An O atom (bonded to 1 Ga and 2 Zn; 3.90 Å from the defect) at an O vacancy holding two H (charge +2; as one H on metal and a hydroxyl; the missing O was bonded to 4 In; nearest metals In at 2.3 Å, In at 2.3 Å, In at 2.3 Å, In at 2.6 Å and Ga at 3.6 Å) in reduced-density amorphous InGaZnO4 (ρ = 5.53 g cm⁻³) was studied in DFT (r2SCAN) (remark: not checked against measurements; a learned potential made the glass; without the cell's charged background, about 0.2 eV higher per unit of positive charge; with the core hole its sign may differ), where its initial-state O 1s core-level shift (CLS) from the mean O binding energy in the defect-free film equals -0.09 eV and its initial-state oxygen 1s core-electron binding energy minus that of the same atom without the defect equals 0.07 eV.